{"compound": "a-InGaZnO4 at a low density of 5.53 g/cm³", "system": "In atom (bonded to 5 O; 2.48 Å from the defect) at an O vacancy (charge +2; the missing O was bonded to 1 In, 1 Ga and 1 Zn; nearest metals Zn at 2.4 Å, In at 2.5 Å, Ga at 2.7 Å, Zn at 3.0 Å and In at 3.2 Å)", "method": "DFT (r2SCAN)", "remark": "not checked against measurements; a learned potential made the glass; without the cell's charged background, about 0.2 eV higher per unit of positive charge; with the core hole its sign may differ", "initial-state contribution to the In 1s binding energy shift from the average over In atoms in the defect-free film [eV]": 0.47, "In 1s binding energy shift in the initial-state approximation, relative to the same atom without the defect [eV]": 0.41}
{"compound": "hydroxylated (101) face of α-cristobalite SiO2 with 4.9 OH nm⁻² present as single silanols", "system": "loss peak (mostly the O-H stretch of OH bonded to Si) in the infrared difference spectrum (after less before, reacting groups only, field normal to the surface, 20 cm-1 line width) of the step O-H* + InMe3 → O-InMe2* + CH4, slab model with a cell area of 1.6 nm²", "method": "r2SCAN+rVV10", "remark": "not checked against measurements; the product may have lower forms", "decrease in IR intensity per cell (single-line equivalent, matched by peak height) [km/mol]": 8.9}